First-principles data

TiGe2O6 in C2 was studied in PBE, where its mass density equals 3.313 g cm⁻³, its mean nearest-neighbour distance equals 1.766 angstrom, its lattice constant a equals 9.659 angstrom, its cell length b equals 5.109 angstrom, its cell length c equals 5.876 angstrom and its cell angle beta (conventional cell) equals 91.53 °.